Crystal	Space group	Theory	Maximum local spin moment [Bohr magnetons]	experiment
trigonal I6TiV	P-31m, #162	r2SCAN+rVV10	2.350	-
CuFeNi4O8	F-43m	r2SCAN meta-GGA	3.890	-
HFeO2	P-1	DFT-LDA	3.870	HFeO2 (α (goethite), Pnma): ordered moment = 4 μB (for Fe)
triclinic Fe6MoO12	P1, #1	r2SCAN meta-GGA	4.070	-